DFT results

We ran LAK on r2SCAN geometries on an O atom (bonded to 2 In and 1 Zn at 1.93 to 2.18 Å) in reduced-density amorphous InGaZnO4 (ρ = 4.75 g cm⁻³) (non-defective cell, melt-quench realization 3) (remark: such values missed their lab check; a learned potential made the glass; the sign means little, as η is near 1) and found that its ¹⁷O quadrupole coupling C_Q (eQV_zz/h) is -3.81 MHz.

We ran LAK on r2SCAN geometries on an O atom (bonded to 3 In and 1 Ga; 3.33 Å from the defect) at interstitial H (charge +1; as a hydroxyl; nearest metals Ga at 2.4 Å, In at 2.6 Å, Zn at 2.6 Å, Ga at 2.8 Å and In at 3.1 Å) in amorphous In-Ga-Zn oxide (In:Ga:Zn = 3:2:1) (remark: such values missed their lab check; a learned potential made the glass) and found that its ¹⁷O quadrupole coupling C_Q (eQV_zz/h) is -2.09 MHz.

We ran LAK on r2SCAN geometries on an O atom (bonded to 1 In, 1 Ga and 1 Zn; 2.38 Å from the defect) at an O vacancy holding two H (charge 0; as two H on metals; the missing O was bonded to 1 In and 3 Zn; nearest metals Zn at 1.9 Å, Zn at 2.1 Å, In at 2.1 Å, Zn at 2.8 Å and Zn at 3.3 Å) in amorphous In-Ga-Zn oxide (In:Ga:Zn = 3:1:1) (remark: such values missed their lab check; a learned potential made the glass) and found that its ¹⁷O quadrupole coupling C_Q (eQV_zz/h) is 3.86 MHz.

When an O atom (bonded to 2 In and 1 Zn; to 2 In and 2 Zn without the defect; 1.64 Å from the defect) at interstitial H (charge +1; as a hydroxyl; nearest metals Zn at 2.4 Å, In at 2.7 Å, In at 2.9 Å, In at 2.9 Å and In at 2.9 Å) in amorphous InGaZnO_x (In/Ga/Zn molar ratio 5/1/3) is calculated with HSE06 on r2SCAN geometries (remark: such values missed their lab check; a learned potential made the glass; includes a lasting rearrangement of the glass), the ¹⁷O quadrupole coupling C_Q (eQV_zz/h) is 3.55 MHz.

We ran r2SCAN on an O atom (bonded to 3 In and 1 Ga at 1.84 to 2.32 Å) (the lower in coupling of 2 such) in amorphous InGaZnO_x (In/Ga/Zn molar ratio 10/1/1) (non-defective cell, melt-quench realization 1) (remark: such values missed their lab check; a learned potential made the glass) and found that its ¹⁷O quadrupole coupling C_Q (eQV_zz/h) is -2.63 MHz and its EFG asymmetry parameter η is 0.21.

We ran r2SCAN on an O atom (bonded to 1 In, 1 Ga and 2 Zn at 1.87 to 2.20 Å) in amorphous InGaZnO_x (In/Ga/Zn molar ratio 4/2/3) (non-defective cell, melt-quench realization 4) (remark: such values missed their lab check; a learned potential made the glass; the sign means little, as η is near 1) and found that its ¹⁷O quadrupole coupling C_Q (eQV_zz/h) is -2.13 MHz and its EFG asymmetry parameter η is 0.98.

We ran LAK on r2SCAN geometries on an O atom (bonded to 2 Ga and 1 Zn; 3.05 Å from the defect) at an O vacancy (charge 0; the missing O was bonded to 1 Ga and 3 Zn; nearest metals Zn at 1.5 Å, Ga at 1.7 Å, Zn at 2.0 Å, Zn at 3.1 Å and Zn at 3.2 Å) in amorphous gallium zinc oxide with an atomic Ga:Zn ratio of 1:2 (remark: such values missed their lab check; a learned potential made the glass) and found that its ¹⁷O quadrupole coupling C_Q (eQV_zz/h) is 3.59 MHz.

We ran HSE06 on r2SCAN geometries on an O atom (bonded to 4 In at 2.12 to 2.30 Å) in amorphous InGaZnO_x (In/Ga/Zn molar ratio 4/1/1) (non-defective cell, melt-quench realization 4) (remark: such values missed their lab check; a learned potential made the glass) and found that its ¹⁷O quadrupole coupling C_Q (eQV_zz/h) is -1.49 MHz.

We ran r2SCAN on an O atom (bonded to 2 In, 1 Ga and 1 Zn; 3.92 Å from the defect) at an O vacancy (charge 0; the missing O was bonded to 1 In and 2 Ga; nearest metals Ga at 1.5 Å, Ga at 1.6 Å, In at 2.7 Å, Zn at 3.3 Å and In at 3.5 Å) in amorphous InGaZnO_x (In/Ga/Zn molar ratio 1/3/2) (remark: such values missed their lab check; a learned potential made the glass) and found that its ¹⁷O quadrupole coupling C_Q (eQV_zz/h) is -2.58 MHz and its EFG asymmetry parameter η is 0.47.

When an O atom (bonded to 4 In at 2.16 to 2.28 Å) in amorphous In-Ga oxide (In:Ga = 3:1) (defect-free, quenched sample 2) is calculated with LAK on r2SCAN geometries (remark: such values missed their lab check; a learned potential made the glass), the ¹⁷O quadrupole coupling C_Q (eQV_zz/h) is 1.41 MHz.

We ran LAK on r2SCAN geometries on an O atom (bonded to 1 In and 3 Zn; 3.04 Å from the defect) at interstitial H (charge -1; as a hydroxyl; nearest metals Zn at 2.4 Å, Zn at 2.5 Å, Zn at 2.5 Å, Ga at 2.7 Å and In at 2.8 Å) in amorphous In-Ga-Zn oxide (In:Ga:Zn = 5:1:6) (remark: such values missed their lab check; a learned potential made the glass; it may ionize in a larger cell; metals trap two of the electrons, and in HSE06 such forms are almost never as stable as charge +1; includes a lasting rearrangement of the glass) and found that its ¹⁷O quadrupole coupling C_Q (eQV_zz/h) is -4.46 MHz.

We ran r2SCAN on an O atom (bonded to 1 In, 2 Ga and 1 Zn; 2.93 Å from the defect) at interstitial H (charge -1; as H on metal; nearest metals Ga at 1.6 Å, Zn at 2.1 Å, Ga at 2.7 Å, Ga at 3.1 Å and Ga at 3.2 Å) in amorphous InGaZnO_x (In/Ga/Zn molar ratio 1/2/1) (remark: such values missed their lab check; a learned potential made the glass; usually not the lowest form at this charge; includes a lasting rearrangement of the glass) and found that its ¹⁷O quadrupole coupling C_Q (eQV_zz/h) is -2.69 MHz and its EFG asymmetry parameter η is 0.49.

We ran LAK on r2SCAN geometries on an O atom (bonded to 2 In and 1 Zn; 3.83 Å from the defect) at interstitial H (charge -1; as a hydroxyl; nearest metals Zn at 2.0 Å, Zn at 2.2 Å, Zn at 2.6 Å, In at 2.6 Å and Zn at 2.7 Å) in amorphous indium zinc oxide with an atomic In:Zn ratio of 1:3 (remark: such values missed their lab check; a learned potential made the glass; it may ionize in a larger cell; metals trap two of the electrons, and in HSE06 such forms are almost never as stable as charge +1; the sign means little, as η is near 1) and found that its ¹⁷O quadrupole coupling C_Q (eQV_zz/h) is -4.03 MHz.

We ran HSE06 on r2SCAN geometries on an O atom (bonded to 3 In and 1 Zn; 3.52 Å from the defect) at an O vacancy (charge +2; the missing O was bonded to 4 In; nearest metals In at 2.1 Å, In at 2.3 Å, In at 2.6 Å, In at 2.7 Å and Zn at 3.0 Å) in amorphous In-Zn oxide (In:Zn = 1:1) (remark: such values missed their lab check; a learned potential made the glass; includes a lasting rearrangement of the glass) and found that its ¹⁷O quadrupole coupling C_Q (eQV_zz/h) is -2.53 MHz.

When an O atom (bonded to 1 In and 2 Ga; 2.79 Å from the defect) at an O vacancy holding one H (charge +1; as H on metal; the missing O was bonded to 1 Ga and 2 Zn; nearest metals Ga at 1.8 Å, Zn at 2.0 Å, Zn at 2.5 Å, Zn at 3.5 Å and Zn at 3.7 Å) in amorphous InGaZnO_x (In/Ga/Zn molar ratio 1/1/2) is calculated with LAK on r2SCAN geometries (remark: such values missed their lab check; a learned potential made the glass), the ¹⁷O quadrupole coupling C_Q (eQV_zz/h) is 5.60 MHz.

We ran r2SCAN with semicore states on an O atom (bonded to 2 In and 2 Zn at 1.96 to 2.22 Å) in amorphous In-Ga-Zn oxide (In:Ga:Zn = 2:1:1) (defect-free, quenched sample 1) (remark: such values missed their lab check; a learned potential made the glass) and found that its ¹⁷O quadrupole coupling C_Q (eQV_zz/h) is -3.06 MHz.

We ran LAK on r2SCAN geometries on an O atom (bonded to 1 In and 3 Zn; 2.65 Å from the defect) at interstitial H (charge -1; as a hydroxyl; nearest metals Ga at 2.5 Å, Zn at 2.6 Å, Zn at 2.6 Å, In at 2.6 Å and Zn at 2.7 Å) in amorphous In-Ga-Zn oxide (In:Ga:Zn = 1:1:4) (remark: such values missed their lab check; a learned potential made the glass; it may ionize in a larger cell; metals trap two of the electrons, and in HSE06 such forms are almost never as stable as charge +1) and found that its ¹⁷O quadrupole coupling C_Q (eQV_zz/h) is 1.82 MHz.

When an O atom (bonded to 3 In; 2.96 Å from the defect) at an O vacancy holding two H (charge 0; as two H on metals; the missing O was bonded to 2 In, 1 Ga and 1 Zn; nearest metals Zn at 1.9 Å, In at 2.2 Å, Ga at 2.3 Å, In at 2.6 Å and Zn at 3.1 Å) in amorphous InGaZnO_x (In/Ga/Zn molar ratio 2/1/2) is calculated with LAK on r2SCAN geometries (remark: such values missed their lab check; a learned potential made the glass; includes a lasting rearrangement of the glass), the ¹⁷O quadrupole coupling C_Q (eQV_zz/h) is 5.14 MHz.

We ran r2SCAN on an O atom (bonded to 2 In, 1 Ga and 1 Zn; 2.92 Å from the defect) at an O vacancy holding two H (charge +2; as one H on metal and a hydroxyl; the missing O was bonded to 2 In, 1 Ga and 1 Zn; nearest metals In at 2.0 Å, In at 2.2 Å, Ga at 2.2 Å, Zn at 2.9 Å and Ga at 3.4 Å) in amorphous InGaZnO_x (In/Ga/Zn molar ratio 3/1/2) (remark: such values missed their lab check; a learned potential made the glass) and found that its ¹⁷O quadrupole coupling C_Q (eQV_zz/h) is 3.45 MHz and its EFG asymmetry parameter η is 0.50.

We ran r2SCAN with semicore states on an O atom (bonded to 1 In, 1 Ga and 2 Zn at 1.89 to 2.39 Å) in amorphous InGaZnO_x (In/Ga/Zn molar ratio 2/2/1) (non-defective cell, melt-quench realization 4) (remark: such values missed their lab check; a learned potential made the glass) and found that its ¹⁷O quadrupole coupling C_Q (eQV_zz/h) is -2.35 MHz.

We ran r2SCAN on an O atom (bonded to 4 Zn at 1.96 to 2.08 Å) in amorphous indium zinc oxide with an atomic In:Zn ratio of 1:5 (non-defective cell, melt-quench realization 2) (remark: such values missed their lab check; a learned potential made the glass; the sign means little, as η is near 1) and found that its ¹⁷O quadrupole coupling C_Q (eQV_zz/h) is 2.15 MHz and its EFG asymmetry parameter η is 0.97.

We ran HSE06 on r2SCAN geometries on an O atom (bonded to 3 In at 2.05 to 2.08 Å) in amorphous indium zinc oxide with an atomic In:Zn ratio of 5:1 (non-defective cell, melt-quench realization 1) (remark: such values missed their lab check; a learned potential made the glass) and found that its ¹⁷O quadrupole coupling C_Q (eQV_zz/h) is 6.51 MHz.

We ran HSE06 on r2SCAN geometries on an O atom (bonded to 3 In and 1 Zn; 2.80 Å from the defect) at an O vacancy holding one H (charge +1; as H on metal; the missing O was bonded to 4 In; nearest metals In at 1.9 Å, In at 2.2 Å, In at 2.5 Å, Zn at 2.9 Å and In at 2.9 Å) in amorphous In-Zn oxide (In:Zn = 1:2) (remark: such values missed their lab check; a learned potential made the glass) and found that its ¹⁷O quadrupole coupling C_Q (eQV_zz/h) is -3.67 MHz.

When an O atom (neighbours Ga at 1.84 Å (which has 5 O), Zn at 1.87 Å (4 O), Ga at 1.87 Å (5 O); 2.74 Å from the defect) at an O vacancy holding one H (charge +1; as H on metal; the missing O was bonded to 3 Ga; nearest metals Ga at 1.8 Å, Ga at 2.0 Å, Ga at 2.0 Å, Zn at 3.2 Å and Ga at 3.4 Å) in amorphous gallium zinc oxide with an atomic Ga:Zn ratio of 5:1 is calculated with LAK on r2SCAN geometries (remark: such values missed their lab check; a learned potential made the glass; includes a lasting rearrangement of the glass), the ¹⁷O quadrupole coupling C_Q (eQV_zz/h) is 3.54 MHz and the EFG asymmetry parameter η is 0.42.